1. BiSbSeTe2, 2D sheet, +3.2% in-plane uniaxial strain perpendicular to the shortest lattice vector, other dimensions fixed: HSE06@PBE calculated min. direct gap 1.282 eV
2. monoclinic AlBN2 (Cm), -1.6% biaxial strain parallel to (100): PBE calculated min. direct gap 3.786 eV